According to r2SCAN, SrLaAu4 (space group Immm) has a 400–700 nm absorption cross section per volume of a sphere in water in the small-particle limit of 29 μm²/μm³ and a 700–1350 nm absorption cross section per volume of a sphere in water in the small-particle limit of 8.5 μm²/μm³. According to r²SCAN + SOC, Hg3ZrSe2Br6 (space group P21/c) has a SOC-induced valence-band spin splitting of 0.00 meV, a coefficient α of the SOC-induced valence-band spin splitting of 0.00 eV Å, a spin splitting of the conduction band of 0.00 meV and a spin-splitting coefficient αCB of 0.00 eV Å.